DFT results

| formula | case | theory | remark | ligand-uptake reaction energy [eV] |
|---|---|---|---|---|
| (100) crystal face of the δ form of ZnCl2 | reaction Zn* + Cl* + Htfac(g) → Zn(tfac)* + HCl(g) (tfac = trifluoroacetylacetonate) at a top Zn atom (originally bonded to 4 Cl), surface area of 1.82 nm² per cell | RPBE//r²SCAN+rVV10 | not checked against measurements | 1.14 |
| amorphous-phase HfOF2 | reaction HfH2* + F* + SiH4(g) → HfH3* + SiH3F(g) at a top Hf atom (originally bonded to 6 F), surface area of 1.39 nm² per cell | HSE06-D3(BJ)//r²SCAN+rVV10 | not checked against measurements; one site of one small amorphous model | 0.26 |
| α-AlF3(01-12) with an added AlF3 monomer | reaction Al(NH2)2* + F* + NH3(g) → Al(NH2)3* + HF(g) at the added Al atom (originally bonded to 5 F), surface area of 1.92 nm² per cell | RPBE//r²SCAN+rVV10 | not checked against measurements | 0.70 |
| bare rutile TiO2(110) | reaction Ti* + CH3SH(g) → Ti(SCH3)* + H* (on O) at a top Ti atom (originally bonded to 5 O), 1.15 nm² cell | r²SCAN+rVV10 | not checked against measurements; sensitive to the slab's thickness | -1.22 |